DFT results

When Si at the Ga position in Co2Ga2Ge (P-3m1) (site fraction 1/12) is calculated with r²SCAN, the average DOS within approximately ±0.4 eV of the Fermi level is 0.574 states/eV per atom.
When Ag at the vanadium position in 1T-vanadium disulfide (site fraction 1/9) is calculated with HSE06+D3(BJ), the average DOS within approximately ±0.4 eV of the Fermi level is 0.156 states/eV per atom, the spin polarization ratio near the Fermi energy is 3.60 %, the total spin moment ms of the cell is 6.857 μ_B and the maximum local spin moment is 1.167 μ_B.